Computed values

## Na8Fe2O7 in R-3
r2SCAN meta-GGA results
magnetic moment per atom: 0.00 μB per atom

## Cu₃LaBa₂O₆ in P4/mmm, no. 123
r2SCAN meta-GGA results
magnetic moment per atom: 0.00 μB per atom

## CoRh9 in C2/m
GGA-PBE results
magnetic moment per atom: 0.00 μB per atom

## Bi3AlO6 in R-3
r²SCAN+D4 results
magnetic moment per atom: 0.00 μB per atom